Simulation summary

1. tetragonal FeZnGe [No. 129]: r²SCAN+rVV10 E_f -0.01 eV per atom
2. Ni3PbC [Pm-3m]: DFT (r2SCAN) E_f 0.23 eV per atom